Formula & System & Method & Shortest Mn-Mn distance in the cluster [Å] & Shortest distance to a surface Ag atom [Å] & Bader charge transfer from the cluster to the support (positive when the cluster loses electrons) [e] & sum of the Hirshfeld spin moments of the cluster atoms [μB] & E$_{adh}$ (vs. isolated cluster at its as-adsorbed geometry, positive if bound) [eV] \\
\hline
Mn_4 cluster adsorbed on Ag(111) & energetically preferred 3D or upright adsorption geometry & r2SCAN+rVV10 & 2.63 & 2.71 & 1.20 & 0.2 & 4.85 \\